{"compound": "MoNb2TaS8", "space_group": "Cm", "system": "neutral Ta self-interstitial (Ta_i), 24-atom simulation cell", "method": "r2SCAN+D3(BJ)", "remark": "doubtful: the cells may differ in a second way, such as a distortion that only some of them made, so their differences needn't come from the stated change", "greatest distance moved by any host atom [Å]": 3.086}
{"compound": "OsBa2H6", "space_group": "Fm-3m", "system": "(111) surface plane, film thickness 4.6 Å", "method": "HSE06+BSE", "binding energy E_b of the lowest-energy direct exciton [eV]": 1.367, "E_opt (first bright exciton) [eV]": 1.608}
{"compound": "Pb3S2Se", "space_group": "P21/m", "system": "(100) surface, 14.6 Å film", "method": "LAK", "CBM depth below vacuum [eV]": 3.71}
{"compound": "Al2Au2Y", "space_group": "I4/mmm", "method": "MACE-MPA-0 (machine-learned potential)", "elastic constant C44 [GPa]": 31.89, "polycrystalline Poisson's ratio ν (Hill average)": 0.391}
{"compound": "CuB2SnO6", "space_group": "P-1", "system": "neutral B vacancy (V_B), 30-atom supercell, elemental reference states", "method": "vdW-DF-cx", "remark": "doubtful: it includes the strain energy of another functional's geometry", "E_form [eV]": 9.06}
{"compound": "Hg2CdSTe2", "space_group": "Cmc21", "system": "(100) surface plane, film thickness 13.3 Å", "method": "hybrid DFT (HSE06)", "theoretical E_g^dir [eV]": 1.520}
{"compound": "GaCuHfSc", "space_group": "F-43m", "system": "(110) surface plane, film thickness 6.9 Å", "method": "DFT (r2SCAN)", "remark": "doubtful", "density of states within about 0.2 eV of the Fermi energy [states/eV per atom]": 0.550, "maximum local spin moment [μ_B]": 0.325}
{"compound": "TaZr4C4", "space_group": "I4/m", "system": "(100) surface plane, film thickness 14.5 Å", "method": "DFT (r2SCAN)", "surface formation energy [J/m²]": 2.37}
{"compound": "Pd6FeCr", "space_group": "P4/mmm", "method": "DFT (r2SCAN)", "net magnetization [Bohr magnetons per atom]": 1.02}
{"compound": "SrPSe3", "space_group": "P21/c", "system": "(100) surface plane, film thickness 11.5 Å", "method": "DFT-PBEsol", "CBM depth below vacuum [eV]": 3.34}
{"compound": "Sn2Ti2ZrSe10", "system": "neutral Ti vacancy (V_Ti) in a sheet, 30-atom simulation cell", "method": "HSEsol", "remark": "doubtful: the moment doesn't fit the electron count, so bands are partly filled on this k-mesh", "theoretical maximum bandgap in the neighbourhood of the Fermi energy [eV]": 0.459, "theoretical ε(lowest unoccupied) − ε(highest occupied) [eV]": 0.000, "total spin magnetic moment of the cell [μ_B]": 1, "maximum local spin moment [μ_B]": 0.297}
{"compound": "PbNiTh", "space_group": "F-43m", "system": "(110) surface plane, film thickness 13.9 Å", "method": "DFT (LDA)", "remark": "doubtful: the gap is so narrow that the bands may be crossed or inverted", "theoretical E_g^dir [eV]": 0.131}
{"compound": "ZnPt9Hf2", "space_group": "P4/mmm", "system": "Pt-site Pd (Pd_Pt) (site 2 of 4), site fraction 1/18", "method": "DFT (r2SCAN)", "cell length a [Å]": 3.979, "lattice constant c [Å]": 11.84, "average distance from the dopant site to its 12 nearest neighbors [Å]": 2.829, "relative change in volume per atom [%]": -0.084}
{"compound": "Al4CuRu", "system": "(100) thin film, roughly 12 Å in thickness, outermost Al sites occupied by Ni", "method": "HISS", "density of states within about 0.2 eV of the Fermi energy [states/eV per atom]": 0.328}
{"compound": "Ni2Cu2Au5", "space_group": "Imm2", "method": "DFT-PBEsol", "V/N [A^3/atom]": 14.3}
{"compound": "Cu3Ti", "space_group": "P63/mmc", "system": "(10-10) surface plane, film thickness 9.2 Å", "method": "v2-sregTM", "density of states within about 0.2 eV of the Fermi energy [states/eV per atom]": 0.683}
{"compound": "Ca6SeTeS4", "space_group": "C2", "method": "DFT-PBEsol", "Hill shear modulus [GPa]": 36.38, "modulus of elasticity (Hill average) [GPa]": 89.33, "enthalpy of mixing ΔH_mix from the C2/m end members Ca6SeTe5 and Ca6SeS5 [meV per atom]": 30.53, "polycrystalline Poisson's ratio ν (Hill average)": 0.228, "longitudinal sound velocity v_l (polycrystalline) [km/s]": 5.617, "aggregate shear-wave velocity V_S [km/s]": 3.336}
{"compound": "In5P2AsSb2", "space_group": "Cm", "system": "O substituting for P, 1 in 6", "method": "BEEF-vdW", "remark": "doubtful: it includes the strain energy of another functional's geometry", "ΔE_sub [eV]": -0.87}
{"compound": "Ga3PdPt2Mg3", "space_group": "P-62m", "system": "(10-10) surface plane, film thickness 18.1 Å", "method": "DFT-PBEsol", "remark": "doubtful", "density of states within about 0.2 eV of the Fermi energy [states/eV per atom]": 0.361}
{"compound": "Sn8Ge7Si", "space_group": "P1", "method": "DFT (r2SCAN)", "density of states within about 0.4 eV of the Fermi energy [states/eV per atom]": 0.096}
{"compound": "BiCaBS4", "space_group": "C2/m", "method": "TASK", "theoretical bandgap energy [eV]": 2.86}
{"compound": "RuMoWV", "space_group": "F-43m", "method": "DFT-PBEsol", "B_0 [GPa]": 287}
{"compound": "alpha-copper(II) orthovanadate", "space_group": "P-1", "system": "vanadium-site Si (Si_V), site fraction 1/4", "method": "DFT (r2SCAN)", "cell length a [Å]": 5.021, "cell parameter along the b axis [Å]": 5.366, "lattice constant c [Å]": 6.435, "average distance from the dopant site to its 4 nearest neighbors [Å]": 1.642, "relative change in volume per atom [%]": -3.287}
{"compound": "AlB2As2Sb", "space_group": "P3m1", "method": "DFT-PBEsol", "V/N [A^3/atom]": 18.1}
{"compound": "anticotunnite dimagnesium silicide", "system": "(001) surface plane, film thickness 8.0 Å", "method": "optB86b-vdW", "density of states within about 0.2 eV of the Fermi energy [states/eV per atom]": 0.189}
{"compound": "Zn4Cu4Li", "space_group": "I4/mmm", "method": "r2SCAN+SOC", "V/N [A^3/atom]": 12.5}
{"compound": "ScSbO4", "space_group": "P21/c", "method": "hybrid DFT (HSE06)", "theoretical bandgap energy [eV]": 4.02}
{"compound": "AlRh2Mg", "space_group": "P4/mmm", "system": "neutral Al on the Mg site (Al_Mg), 32-atom supercell, elemental reference states", "method": "DFT-PBEsol", "E_form [eV]": -1.46}
{"compound": "InAg6Ni3Sb", "space_group": "Cm", "method": "DFT-PBEsol", "density ρ [g/cm³]": 10.18, "nearest-neighbor distance averaged over all atoms [Å]": 2.727, "cell length a [Å]": 8.660, "cell parameter along the b axis [Å]": 4.013, "lattice constant c [Å]": 10.42, "cell angle beta (conventional cell) [deg]": 107.3}
{"compound": "Sn4AlAg3Ca2", "space_group": "C222", "system": "Sn-site Zn (Zn_Sn) (site 3 of 3), site fraction 1/12", "method": "hybrid DFT (HSE06)", "density of states within about 0.4 eV of the Fermi energy [states/eV per atom]": 0.213}
{"compound": "InZr2N", "space_group": "R-3m", "system": "(11-20) surface plane, film thickness 6.5 Å", "method": "DFT-PBEsol", "density of states within about 0.2 eV of the Fermi energy [states/eV per atom]": 0.626}
{"compound": "TaZrHf2S8", "space_group": "C2/m", "method": "vdW-DF-cx", "density of states within about 0.4 eV of the Fermi energy [states/eV per atom]": 0.309}